DFT results

When Ge on Y's site next to N on O's site in cubic Y2O3 (Ia-3) (charge -1, spin 1/2, on the Y site with 6 O at a mean 2.28 Å, about C1 symmetry, nucleus: Y with 5 O at 2.24 to 2.35 Å and 1 N at 2.30 Å, 3.64 Å from the atom with the most spin) is calculated with DFT-HSE06 (remark: this charge is never the stable one), the Voronoi atomic spin population ρ is 0.017 electrons, the s-projected spin magnetization within the atom's PAW sphere is 0.003 electrons, the integrated p spin density inside the atomic PAW sphere is 0.007 electrons, the N$_{d}$↑ − N$_{d}$↓ in the atom's PAW sphere is 0.018 electrons and the N$_{f}$↑ − N$_{f}$↓ in the atom's PAW sphere is 0.001 electrons.

We ran DFT-HSE06 on O on N's site next to Ti on Al's site in wurtzite AlN (P63mc) (charge 0, spin 1, about Cs symmetry, nucleus: Ti with 3 N at 2.06 to 2.14 Å and 1 O at 2.16 Å, part of the defect and with the most spin) and found that its Voronoi atomic spin population ρ is 1.633 electrons, its s-projected spin magnetization within the atom's PAW sphere is 0.011 electrons, its integrated p spin density inside the atomic PAW sphere is 0.013 electrons and its N$_{d}$↑ − N$_{d}$↓ in the atom's PAW sphere is 1.495 electrons.

When Al on Si's site next to B on Si's site in Si2N2O (Cmc21) (charge +1, spin 3/2, about C1 symmetry, nucleus: Si with 1 O at 1.61 Å and 3 N at 1.69 to 1.78 Å, 1.78 Å from the atom with the most spin) is calculated with PBEsol on HSE06 geometries, the Voronoi atomic spin population ρ is 0.000 electrons.

We ran DD-PBE0 on HSE06 geometries on a Ge–Sr defect pair (Ge$_\text{Zr}$–Sr$_\text{Zr}$) in monoclinic ZrO$_{2}$ (P2$_{1}$/c) (charge -1, spin 1/2, about C1 symmetry, nucleus: Sr with 7 O at 2.29 to 2.57 Å, part of the defect, 4.45 Å from the atom with the most spin) (remark: this charge is never the stable one) and found that its Voronoi atomic spin population ρ is 0.008 electrons.

We ran r2SCAN on HSE06 geometries on Cu at the Ga position (Cu$_\text{Ga}$) in zinc blende GaP (charge 0, spin 1, about C3v symmetry, nucleus: Ga with 4 P at 2.36 to 2.38 Å, 3.81 Å from the atom with the most spin, mean of 6 alike) (remark: sensitive to the k-mesh) and found that its Voronoi atomic spin population ρ is 0.013 electrons.

We ran DFT-HSE06 on a S–Sc defect pair (S$_\text{O}$–Sc$_\text{Hf}$) in monoclinic HfO$_{2}$ (charge 0, spin 1/2, on the O site with 3 Hf at a mean 2.08 Å, about C1 symmetry, nucleus: Hf with 6 O at 2.07 to 2.19 Å and 1 S at 2.44 Å, 2.44 Å from the atom with the most spin) (remark: this charge is never the stable one) and found that its Voronoi atomic spin population ρ is -0.001 electrons, its integrated p spin density inside the atomic PAW sphere is -0.001 electrons and its N$_{d}$↑ − N$_{d}$↓ in the atom's PAW sphere is -0.002 electrons.

We ran r2SCAN on HSE06 geometries on a Ga–Mn defect pair (Ga$_\text{Si}$–Mn$_\text{i}$) in Si-I (charge 0, spin 2, about Cs symmetry, nucleus: Ga with 4 Si at 2.34 to 2.47 Å and 1 Mn at 2.49 Å, part of the defect, 2.49 Å from the atom with the most spin) and found that its Voronoi atomic spin population ρ is 0.057 electrons.

We ran DFT-HSE06 on F on O's site next to Ga on Sn's site in rutile SnO2 (P42/mnm) (charge +1, spin 1/2, about Cs symmetry, nucleus: F with 2 Sn at 2.14 to 2.15 Å and 1 Ga at 2.36 Å, part of the defect, 3.17 Å from the atom with the most spin) and found that its Voronoi atomic spin population ρ is -0.001 electrons and its integrated p spin density inside the atomic PAW sphere is -0.001 electrons.

We ran DFT-HSE06 on a F–H defect pair (F$_\text{O}$–H$_\text{i}$) in zircon (ZrSiO$_{4}$) (charge -1, spin 1/2, about C1 symmetry, nucleus: Zr with 7 O at 2.19 to 2.35 Å and 1 F at 2.30 Å, with the most spin) and found that its Voronoi atomic spin population ρ is 0.702 electrons, its s-projected spin magnetization within the atom's PAW sphere is 0.070 electrons, its integrated p spin density inside the atomic PAW sphere is -0.003 electrons, its N$_{d}$↑ − N$_{d}$↓ in the atom's PAW sphere is 0.556 electrons and its N$_{f}$↑ − N$_{f}$↓ in the atom's PAW sphere is 0.001 electrons.

We ran PBEsol on HSE06 geometries on La on Hf's site next to La on Zr's site in HfZrO4 (Pc) (polar orthorhombic phase, Hf and Zr in alternate (001) planes, charge -1, spin 1/2, about C1 symmetry, nucleus: La with 8 O at 2.22 to 3.00 Å, part of the defect, 6.36 Å from the atom with the most spin) (remark: this charge is never the stable one; the defect's images may have set the spin's place) and found that its Voronoi atomic spin population ρ is 0.000 electrons.

We ran r2SCAN on HSE06 geometries on a Ga–Ga defect pair (Ga$_\text{As}$–Ga$_\text{As}$) in zinc blende GaAs (charge 0, spin 1, about Cs symmetry, nucleus: Ga with 3 As at 2.44 to 2.45 Å and 1 Ga at 2.57 Å, 2.57 Å from the atom with the most spin, mean of 2 alike) (remark: the ground state is unsure) and found that its Voronoi atomic spin population ρ is 0.205 electrons.

When Mg on In's site next to a vacancy of P in zinc-blende InP (F-43m) (charge +1, spin 1/2, about C3v symmetry, nucleus: In with 4 P at 2.55 to 2.59 Å, 4.03 Å from the atom with the most spin, mean of 3 alike) is calculated with DD-PBE0 on HSE06 geometries (remark: this charge is never the stable one), the Voronoi atomic spin population ρ is 0.006 electrons.

When Mn on Ga's site next to interstitial F in wurtzite GaN (P63mc) (charge 0, spin 3/2, about Cs symmetry, nucleus: Mn with 1 F at 1.82 Å and 4 N at 1.92 to 2.02 Å, part of the defect and with the most spin) is calculated with DFT-HSE06, the Voronoi atomic spin population ρ is 3.265 electrons, the s-projected spin magnetization within the atom's PAW sphere is 0.025 electrons, the integrated p spin density inside the atomic PAW sphere is 0.031 electrons and the N$_{d}$↑ − N$_{d}$↓ in the atom's PAW sphere is 3.168 electrons.

When Hf on La's site next to a vacancy of La in hexagonal La2O3 (P-3m1) (charge -1, spin 1/2, about C1 symmetry, nucleus: Hf with 6 O at 2.07 to 2.15 Å, part of the defect, 3.37 Å from the atom with the most spin) is calculated with PBEsol on HSE06 geometries (remark: this charge is never the stable one; not fully relaxed), the Voronoi atomic spin population ρ is -0.004 electrons.

When Mn in an interstitial position (Mn$_\text{i}$) in zinc blende Si$_{0.5}$Ge$_{0.5}$ (an ordered alloy, charge 0, spin 3/2, about C3v symmetry, nucleus: Si with 4 Ge at 2.40 Å, 4.59 Å from the atom with the most spin, mean of 6 alike) is calculated with DD-PBE0 on HSE06 geometries (remark: the ground state is unsure), the Voronoi atomic spin population ρ is 0.000 electrons.

When Cl at the C position adjacent to vanadium at the Si position in 4H-SiC (4H polytype, charge 0, spin 1, on the quasi-cubic site of C and the quasi-cubic site of Si, about Cs symmetry, nucleus: V with 4 C at 1.98 to 2.46 Å and 1 Cl at 2.35 Å, part of the defect and with the most spin) is calculated with DD-PBE0 on HSE06 geometries, the Voronoi atomic spin population ρ is 1.759 electrons.

When Sb on Ge's site next to a vacancy of Ge in diamond-cubic Ge (Fd-3m) (at the measured lattice, charge 0, spin 1/2, about Cs symmetry, nucleus: Ge with 3 Ge at 2.47 Å, with the most spin) is calculated with DFT-HSE06, the Voronoi atomic spin population ρ is 0.433 electrons, the s-projected spin magnetization within the atom's PAW sphere is 0.050 electrons, the integrated p spin density inside the atomic PAW sphere is 0.192 electrons and the N$_{d}$↑ − N$_{d}$↓ in the atom's PAW sphere is -0.001 electrons.

We ran r2SCAN on HSE06 geometries on a Mg–Mg defect pair (Mg$_\text{Al}$–Mg$_\text{Al}$) in α-Al$_{2}$O$_{3}$ (charge -1, spin 1/2, about C1 symmetry, nucleus: O with 4 Al at 1.87 to 2.02 Å, 2.51 Å from the atom with the most spin) and found that its Voronoi atomic spin population ρ is 0.135 electrons.

We ran DFT-HSE06 on a Hf–N defect pair (Hf$_\text{Si}$–N$_\text{O}$) in alpha-quartz SiO$_{2}$ (charge +1, spin 1, about C1 symmetry, nucleus: Hf with 5 O at 1.88 to 2.86 Å and 1 N at 2.33 Å, part of the defect, 2.33 Å from the atom with the most spin) and found that its Voronoi atomic spin population ρ is -0.021 electrons, its s-projected spin magnetization within the atom's PAW sphere is -0.001 electrons, its integrated p spin density inside the atomic PAW sphere is -0.001 electrons and its N$_{d}$↑ − N$_{d}$↓ in the atom's PAW sphere is -0.021 electrons.

We ran PBEsol on HSE06 geometries on Ta at the Ti position (Ta$_\text{Ti}$) in rutile TiO$_{2}$ (charge 0, spin 1/2, about C2v symmetry, nucleus: Ta with 6 O at 1.96 to 1.99 Å, part of the defect, 8.86 Å from the atom with the most spin) (remark: the defect's images may have set the spin's place) and found that its Voronoi atomic spin population ρ is 0.003 electrons.

When Mn at the B position (Mn$_\text{B}$) in zinc blende BN (charge -1, spin 5/2, about Td symmetry, nucleus: Mn with 4 N at 1.86 Å, part of the defect and with the most spin) is calculated with r2SCAN on HSE06 geometries, the Voronoi atomic spin population ρ is 4.076 electrons.

We ran DD-PBE0 on HSE06 geometries on an Ag–Si defect pair (Ag$_\text{Zn}$–Si$_\text{Zn}$) in wurtzite ZnO (P6$_{3}$mc) (charge +2, spin 1/2, about C1 symmetry, nucleus: Si with 4 O at 1.63 to 1.67 Å, part of the defect, 3.59 Å from the atom with the most spin) and found that its Voronoi atomic spin population ρ is 0.000 electrons.

We ran r2SCAN on HSE06 geometries on a C–Mg defect pair (C$_\text{O}$–Mg$_\text{Ga}$) in β-Ga$_{2}$O$_{3}$ (charge 0, spin 1/2, on the O site with 3 Ga at a mean 1.91 Å and the Ga site with 6 O at a mean 2.00 Å, about C1 symmetry, nucleus: C with 1 O at 1.42 Å and 2 Ga at 1.93 to 2.02 Å, part of the defect and with the most spin) and found that its Voronoi atomic spin population ρ is 0.711 electrons.

We ran DD-PBE0 on HSE06 geometries on an Y–vacancy defect pair (Y$_\text{Hf}$–V$_\text{O}$) in HfSiO$_{4}$ (I4$_{1}$/amd) (charge 0, spin 1/2, about Cs symmetry, nucleus: Hf with 8 O at 2.09 to 2.27 Å, 3.64 Å from the atom with the most spin) (remark: this charge is never the stable one) and found that its Voronoi atomic spin population ρ is 0.009 electrons.